First-principles data

yellow-phase SnRbI$_{3}$ in Pnma, orthorhombic; r²SCAN+rVV10 (remark: the crystal is unstable); ΔE for I(s) release 0.80 eV atom⁻¹
Ba4SbI5 in Immm; r²SCAN+rVV10 (remark: the crystal is unstable); ΔE for I(s) release 2.60 eV atom⁻¹
tetragonal Rb$_{2}$TeI$_{6}$ in P4/mnc, tetragonal; r²SCAN+rVV10; ΔE for I(s) release 0.28 eV atom⁻¹; weight loss as iodine in the first decomposition step 47.9 %
ThTeI$_{2}$ in Pnma, orthorhombic; r²SCAN+D4 (remark: the crystal is unstable); ΔE for I(s) release -0.23 eV atom⁻¹
ZrMg$_{2}$I$_{6}$ in P3m1, trigonal; r²SCAN+rVV10 (remark: the crystal is unstable); ΔE for I(s) release 1.40 eV atom⁻¹
CsCdI3 in R-3m; r²SCAN+rVV10 (remark: the crystal is unstable); ΔE for I(s) release 0.97 eV atom⁻¹